Calculated properties

Compound & Symmetry & System & Method & Remark & Result \\
\hline
zircon-type hafnium silicate & - & Fe atom occupying a Hf lattice site (FeHf), q = +1, S = 7/2, approximately C1 symmetry & PBEsol on HSE06 geometries & not a gapped ground state in this method & net spin magnetization summed over all Fe sites 4.10 electrons; net spin magnetization summed over all Hf sites 0.00 electrons; net spin magnetization summed over all O sites 2.87 electrons; net spin magnetization summed over all Si sites 0.03 electrons \\
cubic Y2O3 & Ia-3 & Fe on Y's site, charge 0, spin 5/2, on the Y site with 6 O at a mean 2.28 Å, about S6 symmetry & DD-PBE0 on HSE06 geometries & - & net spin magnetization summed over all Fe sites 4.34 electrons; net spin magnetization summed over all O sites 0.64 electrons; net spin magnetization summed over all Y sites 0.02 electrons \\
zinc blende SiGe & F-43m & Fe atom occupying a Si lattice site (FeSi), quasi-Td defect in the ordered alloy, charge q = -1, spin state S = 5/2 & HSE06 & the ground state is unsure & net spin magnetization summed over all Fe sites 3.89 electrons; net spin magnetization summed over all Ge sites 0.65 electrons; net spin magnetization summed over all Si sites 0.46 electrons \\
wurtzite gallium nitride & P63mc & Fe atom occupying a Ga lattice site paired with interstitial N (Fe_Ga–N_i), q = +1, S = 5/2, approximately C1 symmetry & r²SCAN on HSE06 geometries & a state with opposed spins is lower; not HSE06's ground state & net spin magnetization summed over all Fe sites 3.49 electrons; net spin magnetization summed over all Ga sites 0.15 electrons; net spin magnetization summed over all N sites 1.35 electrons \\